Calculated properties

r2SCAN+U gives Ni7O8 (Fm-3m) a calculated least direct gap of 1.91 eV.

DFT-HSE06 gives AuAsS (Pca21) a calculated least direct gap of 1.07 eV.

r2SCAN+U gives Sr4Mn3O10 (Cmce) a calculated least direct gap of 2.60 eV.

DFT-HSE06 predicts that ScB3O6 (C2) has a calculated least direct gap of 6.51 eV.